Computed values

CuAuS4Cl2 [C2] by r²SCAN+D3(BJ) → mean interatomic distance between gold and its 4 nearest neighbouring atoms 2.412 Å, mean interatomic distance between copper and its 4 nearest neighbouring atoms 2.266 Å